First-principles data

BaCa4Pt2In (space group I4/mcm) / r2SCAN / ρ: 5.65 g/cm3 / energy above the convex hull of competing phases: 56 meV per atom / cohesive energy: 3.73 eV per atom / DOS(E<sub>F</sub>): 0.44 per eV per atom
Tb2PbO (space group P4/nmm) / r2SCAN / ρ: 9.94 g/cm3 / energy above the convex hull of competing phases: 8 meV per atom / DOS(E<sub>F</sub>): 0.20 per eV per atom